First-principles data

Task: estimate the optB88-vdW result for Au$_3$Pd$_9$La$_6$SiSb$_{11}$ (C222).
Answer: average DOS within approximately ±0.4 eV of the Fermi level 0.387 states/eV per atom

Q: What does GFN1-xTB (tight binding) give for the tungsten titanium molybdenum selenide W$_2$TiMoSe$_8$ (Pmm2) (remark: doubtful: it relaxed to a cell whose proportions differ from the given one's by over 8%)?
A: The average DOS within approximately ±0.4 eV of the Fermi level is 0.430 states/eV per atom.

Task: estimate the DFT (PBEsol) result for Ga substituting for Zn (4-fold site) in Ba2MgZn3Si4 (P-4m2) (1 in 12).
Answer: average DOS within approximately ±0.4 eV of the Fermi level 0.236 states/eV per atom

Task: estimate the DFT (PBEsol) result for Ta incorporated on the Ti sublattice (Ta$_\text{Ti}$) (site 1 of 2) in Ti-Co compound TiCo$_3$ (C2/m) (1 in every 9 substituted).
Answer: average DOS within approximately ±0.4 eV of the Fermi level 1.269 states/eV per atom, spin polarisation in the vicinity of the Fermi level -45.15 %, total magnetization of the cell 23.29 Bohr magnetons and highest spin moment of any atom 1.089 Bohr magnetons

Task: estimate the DFT (r2SCAN) result for a neutral Mn vacancy (next to 2 Co, 4 Fe and 2 Mn) in Mn3Fe4Co (C2/m) (32-atom cell) (remark: doubtful: the cell may not be fully relaxed).
Answer: average DOS within approximately ±0.4 eV of the Fermi level 0.719 states/eV per atom, spin polarisation in the vicinity of the Fermi level -44.89 %, total magnetization of the cell 89 Bohr magnetons and highest spin moment of any atom 3.638 Bohr magnetons

Task: estimate the hybrid DFT (HSE06) result for a neutral Zn vacancy (V$_\text{Zn}$) in ZnAg$_2$GeTe$_4$ (I$\bar{4}$2m) (32-atom supercell).
Answer: average DOS within approximately ±0.4 eV of the Fermi level 0.336 states/eV per atom

Task: estimate the HSE12 result for δ-Al3Ni2 (P-3m1).
Answer: average DOS within approximately ±0.4 eV of the Fermi level 0.194 states/eV per atom

Task: estimate the DFT (r2SCAN) result for a neutral Pd vacancy (V$_\text{Pd}$) (4-fold site) in calcium rhodium palladium germanide Ca$_2$RhPd$_3$Ge$_4$ (P$\bar{4}$m2) (40-atom supercell).
Answer: average DOS within approximately ±0.4 eV of the Fermi level 0.427 states/eV per atom